First-principles data

- Ni₄Pt₂Fe (R3̄m, #166), -2.4% biaxial strain in the (0001) plane: DFT-PBE net magnetic moment 0.84 μB per atom
- Sr₂SbVO₆ (Pm, #6), +2% uniaxial strain along [100]: DFT-PBE (remark: doubtful: the k-mesh, or the interpolation on it, may be too coarse) net magnetic moment 0.07 μB per atom